Simulation summary

[DD-PBE0 on HSE06 geometries] bixbyite diindium trioxide, Se substitutional on O, charge +1, spin 1/2, about C1 symmetry, nucleus: O with 4 In at 2.17 to 2.26 Å, 3.31 Å from the atom with the most spin (remark: this charge is never the stable one): ¹⁷O hyperfine coupling (A_xx + A_yy + A_zz)/3 = -16.0 MHz, A_dip(¹⁷O) (A∥ = A_iso + 2A_dip) = -6.04 MHz, e²qQ/h for ¹⁷O = 2.27 MHz, Voronoi atomic spin population ρ = 0.037 electrons
[rev-vdW-DF2] γ-TiAl(110), Al termination, with O in a subsurface interstitial site, indices of the four-atom cell, the most weakly bound atom of an adsorbed layer of 10.2 O atoms/nm² (7 per cell), with the others left on the surface, most stable site up to 2.15 Å deep (remark: this method missed its lab check on pure metals; metastable, as a structure with another adatom moved lies lower): energy referenced to oxygen adsorbed on the surface = 0.30 eV
[DFT (r2SCAN)] monoclinic HfO2 (space group P21/c), Ti on Hf's site next to interstitial N, net spin 1 μB at charge -2 and 0 μB at charge -3, in a metastable form at charge -2 (remark: one charge is never the lowest (negative U); the same atoms are lower as another defect; the host also self-traps holes; from an extrapolated curve; such barriers missed their lab check, and real ones can be far lower): hole capture barrier E_b (classical, CCD, initial charge state q = -3) = 0.08 eV
[r2SCAN ΔSCF] monoclinic HfO2(001) between TaN(001) electrodes, added O atom (bonded to 4 Ta at 2.02 to 2.12 Å; 3.4 Å into the electrode from the electrode's outer plane) at interstitial O (3.4 Å into the electrode from the electrode's outer plane) in a stack (remark: atoms' shifts narrowly missed their lab check; one small model of the interface; the stack has a lower, rebuilt form; includes a wider rearrangement of the stack): O 1s XPS peak position in binding energy (E_F = 0, calibrated to one measured peak) = 531.31 eV
[rev-vdW-DF2 with spin-orbit coupling] bilayer of GaSe-type GaInS2 (S-Ga-In-S from the bottom) on HfSe2 in AbC AccA stacking, stacking listed bottom to top, anions in uppercase, layers strained to a common in-plane lattice constant (remark: not checked against measurements): calculated band gap = 0.30 eV
[ωB97M-V/C-PCM//B3LYP-D4] the aqueous cleavage of the Si-Ge bond of Si(OH)2F-GeH3 (a cluster model of SiGe) by HF, 3 further explicit waters, etchant at 1 mol/L, associative path (remark: this method missed its lab check; ωB97M-V's barriers for Ge and SiGe are far above those from measured etch rates): overall free-energy barrier ΔG‡ (25 °C, largest climb from the reactants or any earlier minimum) = 67.3 kJ/mol, per-bond log10 TST rate (rate in s⁻¹) for 1 M etchant at T = 25 °C = 1.0
[rev-vdW-DF2] cyclo[CH(CH3)CH2CH2CH2CH2] surface species on iridium (100): minimum adsorbate–surface H–Ir distance = 1.98 Å, longest intra-adsorbate C-C bond length = 1.55 Å, C–H bond length in the adsorbate = 1.16 Å
[rev-vdW-DF2] clean Mo(110), band of the antisymmetric deformation of CH3 bonded to C (4 modes per cell) at the reacting site after the step AlMe2(OiPr) → AlMe(OiPr)* + Me*, slab model with a cell area of 1.1 nm² (remark: not checked against measurements; the product may have lower forms): absolute IR intensity A per cell (E-field perpendicular to the surface) = 5.7 km/mol
[hybrid DFT (HSE06)] cubic magnesium monoxide (MgO) (space group Fm-3m), N substitutional on O neighboring a Li substitutional on Mg, charge +1, spin 1/2, about C1 symmetry, nucleus: O with 5 Mg at 2.02 to 2.07 Å and 1 Li at 2.22 Å, 2.74 Å from the atom with the most spin (remark: this charge is never the stable one): ¹⁷O hyperfine coupling (A_xx + A_yy + A_zz)/3 = -2.39 MHz, A_dip(¹⁷O) (A∥ = A_iso + 2A_dip) = -3.26 MHz, e²qQ/h for ¹⁷O = 1.09 MHz, asymmetry parameter of the electric-field-gradient (EFG) tensor = 0.53, Voronoi atomic spin population ρ = 0.017 electrons, local p-channel spin population (PAW-sphere projection) = 0.015 electrons
[DFT (r2SCAN)] w-aluminium nitride, N vacancy defect neighboring a S substitutional on N, most stable configuration of each charge state (remark: not checked against measurements): relaxation volume of the defect with charge +1, electron chemical potential at the VBM = 12.2 Å^3, relaxation volume for q = +1, E_F at the CBM = 18.9 Å^3, dE_f/dε_∥ ((001) biaxial strain, tension positive, charge state +1, E_F = E_VBM) = -123 meV/%, minimum ∂E_form/∂ε over orientations, uniaxial tension along [100] with lateral relaxation, charge state +1, Fermi level at E_v = -82 meV/%, maximum strain derivative of the defect formation energy over orientations, uniaxial tension along [100], charge state +1, Fermi level at the VBM = -8 meV/%
[hybrid DFT (HSE06)] intact Si–O bond near the interface of amorphous SiO2 on a β-Ga2O3(-201) substrate, 1.7 Å into the amorphous SiO2 from interface 1, total charge 0, reaction: Si-O + H2O → Si-OH + H-O (remark: one path at one site in one model; the bonds that change differ from those named; not checked against measurements): forward reaction barrier = 0.07 eV, activation energy for the reverse reaction, E_a,r = 1.11 eV, energy of reaction (final minus initial state) = -1.04 eV
[r2SCAN+rVV10 with HSE06 band edges] cubic zinc telluride (ZnTe) (space group F-43m), Pd substitutional on Zn, each chemical potential set to the energy per atom of the pure element (remark: not checked against measurements): midgap formation energy = 1.52 eV, stable charge state q at midgap E_F = -1 e
[r2SCAN+rVV10] a free-standing (100) film of 6 cation layers cut from antipolar orthorhombic (Pbca) Hf0.5Zr0.5O2, indexed on a 10.0 × 5.2 × 5.1 Å cell, Hf and Zr in alternate planes, at +1.5% biaxial strain, bare (remark: not checked against measurements; it may have no barrier to the lower form; only metastable): surface stress along the 5.14 Å cell edge (tensile positive) = -2.80 N/m, in-plane surface stress normal to the 5.14 Å lattice vector (positive = tensile) = 0.05 N/m, absolute shear surface stress along the 5.14 Å lattice vector = 0.00 N/m
[r2SCAN+rVV10] parallel-plate capacitor of wurtzite-type Ga0.67Sc0.33N(0001) with both Mo(110) plates grounded, 8 cation planes thick, ordered alloy with zigzag chains of the rarer cation, bcc Mo strained to fit the film, single domain, planes counted from the interface that the polarization points away from (remark: not checked against measurements; the electrode is strained by up to 5.2%; an interface reacted): mean cation Bader charge q_Bader in cation plane 7 = 1.55 e, mean cation Bader charge q_Bader in cation plane 8 = 1.14 e
[r2SCAN+rVV10] fluorinated wurtzite ZnO(0001) at a bridging F density of 5.6 per square nanometre, etch step *ZnF + *O + HF(g) + H2O(g) → *ZnF-F + *O-H + H2O(g), where F is shared with Zn and Zn (HF splitting its H-F bond over ZnF and O, with H2O as the proton's relay), site with one O having initial d(O–Zn) = 1.94, 2.01, 2.04, 2.05 Å, cell area 1.08 nm² (remark: not checked against measurements; a barrierless path may exist; a higher saddle may lie on the way; the barrier may be largely the molecule's release from another site; the polar slab has an unscreened field; the saddle covers only a later part of the step; the saddle covers only part of the step): activation energy of the reverse reaction starting from the adsorbed products = 0.72 eV
[rev-vdW-DF2//r2SCAN+rVV10] initially unpassivated InP(110) with bromine adsorbed to an areal density of 16.3 atoms/nm², removal of one surface atom as InBr3(g), in-plane supercell area: 1.47 nm2 (remark: not checked against measurements; a lower structure may exist; a rebuilt layer, which a real surface needn't reach; an upper bound): E_removal (easiest site found, any ligands from the surface) = 1.04 eV